First-principles data

The (114) surface of CdSiSb2 in I-42d was studied in r2SCAN+rVV10, where its specific surface energy equals 0.69 J/m2.
Within r2SCAN+rVV10, the tetragonal CuHgTe2(103) surface in I-42d, No. 122 is found to have a specific surface energy of 0.41 J/m2.
The (001) surface of Ti3MoRh in I4mm was studied in DFT-r2SCAN, where its specific surface energy equals 1.98 J/m2.
Within r2SCAN+rVV10, the monoclinic InSnF3(31-1) surface in Cm, No. 8 (remark: perhaps lowered by a distortion) is found to have a specific surface energy of 0.32 J/m2.